formula	system	functional	remark	minimum O–La bond length [Å]	largest bond length d(O–La) [Å]	substrate–adsorbate bond distance d(O–Al) [Å]
hydroxylated hexagonal La2O3(0001) (10.0 OH/nm²)	surface O atom (bonded to 3 La, and to Al of the adsorbate; 0.7 Å below the adsorbate-free surface's top heavy atom) beside the adsorbed product of the step O-AlMe(OiPr)* + H2O → O-Al(OH)(OiPr)* + CH4 (earlier: AlMe2(OiPr) monomer binds at O-H and loses Me as CH4), at a coverage of 0.83/nm²	r2SCAN+rVV10	one of several forms of this termination; the surface is metastable, as it has a lower form; the product may have lower forms	2.43	2.62	1.74